Calculated properties

PBEsol on r2SCAN geometries predicts that W_Ta substitutional defect in amorphous Ru50Ta50 (mean over sites) (remark: not checked against measurements; a learned potential made the glass; only 1 site gave a value; sites were chosen for an easy hop of the host's atom) has a binding energy to a neighbouring Ta vacancy (positive if they attract) of -0.02 eV.
RPBE on r2SCAN geometries gives Ir_Ta substitutional defect in amorphous Ni50Ta50 (mean over sites) (remark: not checked against measurements; a learned potential made the glass; only 2 sites gave a value; sites were chosen for an easy hop of the host's atom) a binding energy to a neighbouring Ta vacancy (positive if they attract) of -0.38 eV and a barrier to hop into a neighbouring Ta vacancy of 0.88 eV.
PBEsol on r2SCAN geometries gives Cu on Ta's site in amorphous TaB2 (mean over sites) (remark: not checked against measurements; a learned potential made the glass; some hops differ from the host atom's; sites were chosen for an easy hop of the host's atom) a binding energy to a neighbouring Ta vacancy (positive if they attract) of 0.01 eV.
PBEsol on r2SCAN geometries predicts that Al_Ta substitutional defect in amorphous Ta50N32O18 (mean over sites) (remark: not checked against measurements; a learned potential made the glass; some hops don't start from their lowest state; sites were chosen for an easy hop of the host's atom) has a binding energy to a neighbouring Ta vacancy (positive if they attract) of 0.35 eV.